| Compound | Space group | Case | Theory | Remark | ⁷⁵As isotropic hfcc [MHz] | Axial hyperfine interaction parameter b for ⁷⁵As (where A∥ = a + 2b) [MHz] |
|---|---|---|---|---|---|---|
| zinc-blende GaAs | F-43m | Cl on As's site, charge +1, spin 1/2, about C3v symmetry, nucleus: As with 4 Ga at 2.44 to 2.45 Å, 10.19 Å from the atom with the most spin, mean of 3 alike | PBEsol on HSE06 geometries | this charge is never the stable one; the isotropic part lacks core polarization; in a test radical the isotropic part was over 25% off the all-electron value | 27.1 | 0.32 |